Computed values

Hf2C in R-3m, (10-11) facet, 11.1 Å thick layer; GGA-PBEsol; density of states within about 0.2 eV of the Fermi level: 0.649 states/eV per atom
Y2LuAu5 in Amm2; GGA-PBEsol; mean distance from Lu to its 8 nearest neighbours: 2.920 Å
TaV4Ga3 in Immm, (010) facet, 10.3 Å thick layer; GGA-PBEsol; surface energy: 2.57 J/m²
Pt5NiAl9 in P3m1; HSE; density of states within about 0.4 eV of the Fermi level: 0.168 states/eV per atom
Mg3RhCu2 in P4/mmm, (110) surface, 6.6 Å film; HISS (remark: doubtful); density of states within about 0.2 eV of the Fermi level: 0.217 states/eV per atom
CsRb2Ag3As2 in R-3m, neutral Rb vacancy, 32-atom cell, from the pure elements; HSE (remark: doubtful: it includes the strain energy of another functional's geometry); formation energy: 2.15 eV
MgPd2Ga in Fm-3m, (110) facet, 8.7 Å thick layer; r²SCAN; mean distance to the nearest neighbour: 2.615 Å; distance between the film's outermost nuclei: 6.947 Å; shortest distance between two atoms: 2.571 Å
VAu in P21/m, (010) surface, 8.2 Å film; rMGGAC; work function: 4.03 eV
Al3NP2 in P63mc, neutral Al-on-P antisite (site 1 of 2), 48-atom cell, from the pure elements; r2SCAN+D3(BJ) (remark: doubtful); formation energy: 4.24 eV
Hf4O in R-3, neutral O vacancy (site 1 of 2), simulation box of 30 atoms; BEEF-vdW; calculated gap between filled and empty levels: 0.000 eV
Pb2SeTe in Pmn21, (100) surface, 4.5 Å film; HSE; mean distance to the nearest neighbour: 2.932 Å; distance between the film's outermost nuclei: 2.379 Å; shortest distance between two atoms: 2.851 Å
Sc2ZrNiCu2Al3 in Amm2; HSE; formation energy: -0.56 eV per atom